| compound | space group | system | theory | remark | result |
|---|---|---|---|---|---|
| Sn5Ge3 | Cm | +2% uniaxial strain along [010] | r²SCAN | - | a-axis lattice constant 16.24 angstrom; lattice parameter b 4.491 angstrom; c-axis lattice parameter 7.580 angstrom; density ρ 5.484 g/cc; nearest-neighbor distance averaged over all atoms 2.644 angstrom; shortest Sn nearest-neighbour distance 2.648 angstrom |
| tetragonal RuNiAl2 | P4/mmm | - | GGA-PBE | without LO-TO splitting | top zone-centre optical mode 372 cm⁻¹ |